Computed values

LDA predicts that IrSnTe4 (space group P2/m) has a bulk modulus B_0 of 67 GPa.